HSE06 hybrid DFT predicts that AlGa$_{2}$InO$_{6}$(001) surface (C2/c, monoclinic) (t$_{film}$ = 7.8 Å) has a computed bandgap energy of 3.0 eV. GGA-PBEsol predicts that Ag$_{2}$K(10$\bar{1}$0) surface (P6$_{3}$/mmc, hexagonal) (t$_{film}$ = 5.0 Å) has a vacuum work function of 2.6 eV. HSE03+SOC predicts that the (010) surface of W2GeSi3 (P21/m) (9.1 Å film) has a vacuum work function of 4.4 eV. HSE06 hybrid DFT gives V2Ni13 (P-1) an electronic density of states near the Fermi level (within about 0.4 eV) of 0.720 states/eV per atom. GGA-PBEsol gives the (110) surface of MgSn2 (C2/m) (9.2 Å film) a vacuum work function of 3.9 eV. PBEsol+SOC gives Mg5NiO6 (C2/m) a maximum local spin moment of 1.520 μB and a magnitude of the largest atomic orbital magnetic moment of 0.132 μB. GGA-PBEsol predicts that BaSrCuGe (R3m) has a softest optical mode frequency at q = 0 (negative if unstable) of 64.79 cm^-1. r2SCAN meta-GGA gives V$_{\mathrm{Cu}}^{×}$ in CuSi$_{3}$Sr (I4mm, tetragonal) (relative to the pure elements, supercell of 25 atoms) a formation energy of 1.6 eV. GGA-PBEsol gives AsMnNb(10$\bar{1}$0) surface (P$\bar{6}$2m, hexagonal) (t$_{film}$ = 16.7 Å) (remark: not the ground state; doubtful) a surface energy γ of 2.1 J m-2. PET-MAD-S 1.6 (machine-learned potential) predicts that BaSe$_{2}$Zn(001) surface (Pnma, orthorhombic) (t$_{film}$ = 15.2 Å) has a surface energy γ of 0.6 J m-2. GGA-PBEsol gives Pb substituting for Sr (6-fold site) in Sr2MoO5 (C2/m) (1 in 8) a substitutional energy of 3.5 eV. r2SCAN meta-GGA predicts that Cs$_{2}$I$_{4}$Te(101) surface (I4/mmm, tetragonal) (t$_{film}$ = 12.9 Å) has a computed lowest direct bandgap of 1.940 eV. GGA-PBEsol predicts that BaZn$_{2}$ (Imma, orthorhombic) has an a of 4.923 Å, a lattice parameter b of 7.979 Å, a lattice parameter c of 7.449 Å, a density of 6.086 g cm⁻³, a mean nearest-neighbour (NN) spacing of 2.872 Å and a minimum nearest-neighbour distance of 2.680 Å. PBEsol+DMFT predicts that Re$_{\mathrm{Mn}}$ (next to 4 Mn and 4 Si) in D03 trimanganese silicide (1-in-24 replacement) has a max. long-lived d moment (PM state) of 2.266 μB and a maximum equal-time d-shell moment of 2.726 μB. HSE06 hybrid DFT predicts that Vac$_{\mathrm{Si}}^{×}$ (next to 8 Mo, 1 Ta and 1 V) in Mo$_{8}$Si$_{6}$TaV (C2, monoclinic) (relative to the pure elements, supercell of 32 atoms) (remark: doubtful: it includes the strain energy of another functional's geometry) has a formation energy of 3.5 eV. r2SCAN meta-GGA gives S$_{\mathrm{Te}}$ (site 2 of 2) in Pd$_{13}$Te$_{3}$ (Fd$\bar{3}$m, cubic) (1-in-6 replacement) an electronic density of states near the Fermi level (within about 0.4 eV) of 0.606 states/eV per atom. HSE06 hybrid DFT gives the (110) surface of HfTi2C3 (I4/mmm) (13.3 Å film) an electronic density of states near the Fermi level (within about 0.2 eV) of 0.105 states/eV per atom. r2SCAN meta-GGA gives As$_{2}$BeK$_{2}$Rb$_{2}$(11$\bar{2}$0) surface (R$\bar{3}$m, rhombohedral) (t$_{film}$ = 11.4 Å) a surface energy γ of 0.3 J m-2. DFT-LDA predicts that BaCuPdSb$_{2}$(100) surface (P4/nmm, tetragonal) (t$_{film}$ = 4.7 Å) (remark: doubtful: it includes the strain energy of another functional's geometry) has a surface energy γ of 0.8 J m-2. BEEF-vdW predicts that the (10-10) surface of LaCuGa (P-62m) (12.2 Å film) has a vacuum work function of 3.0 eV. HSE06 hybrid DFT predicts that the (001) surface of epsilon1-Cu3Ge (Pmmn) (4.5 Å film) (remark: doubtful) has an electronic density of states near the Fermi level (within about 0.2 eV) of 0.220 states/eV per atom. TPSS gives a neutral Rh-on-Al antisite (site 5 of 6) in Ir3RhAl6 (P3m1) (30-atom cell) an electronic density of states near the Fermi level (within about 0.4 eV) of 0.483 states/eV per atom. HSE06 hybrid DFT gives Al$_{2}$HfTi$_{2}$(100) surface (P4/mbm, tetragonal) (t$_{film}$ = 14.7 Å) (remark: doubtful: it includes the strain energy of another functional's geometry) a surface energy γ of 2.1 J m-2. vdW-DF-C09 predicts that GeLaNNi$_{2}$(100) surface (Cmcm, orthorhombic) (t$_{film}$ = 5.5 Å) has a vacuum work function of 3.7 eV. HISS gives Ag$_{2}$V$_{3}$ (I4/mmm, tetragonal) an electronic density of states near the Fermi level (within about 0.2 eV) of 0.502 states/eV per atom. vdW-DF3-opt1 predicts that Au$_{\mathrm{Si}}$ in CrB-type zirconium monosilicide (1-in-12 replacement) has an electronic density of states near the Fermi level (within about 0.4 eV) of 0.418 states/eV per atom. PET-OMat-S (machine-learned potential) gives the (110) surface of Mg3HfPd4 (P4/mmm) (4.6 Å film) a surface energy γ of 1.1 J m-2. r2SCAN meta-GGA gives MgPd2Ag6 (C2/m) a mean atomic volume of 17 Å3/atom. r²SCAN+D3(BJ) predicts that V$_{\mathrm{C}}^{×}$ (site 1 of 3) in C$_{3}$N$_{4}$Zr$_{7}$ (Cm, monoclinic) (42-atom supercell) has an electronic density of states near the Fermi level (within about 0.4 eV) of 0.259 states/eV per atom. r²SCAN+D3(BJ) predicts that Te$_{\mathrm{Se}}^{×}$ (site 4 of 6) in Hf$_{4}$SSe$_{6}$Te (Cm, monoclinic) (relative to the pure elements, supercell of 36 atoms) has a formation energy of 0.9 eV. DFT-LDA predicts that Al$_{2}$NiSc(001) surface (Cmcm, orthorhombic) (t$_{film}$ = 16.6 Å) (remark: doubtful: it includes the strain energy of another functional's geometry) has a surface energy γ of 2.2 J m-2. HSE06 hybrid DFT gives a neutral Al vacancy in YScPt4Al2 (P-6m2) (32-atom cell, from the pure elements) (remark: doubtful: it includes the strain energy of another functional's geometry) a formation energy of 3.1 eV.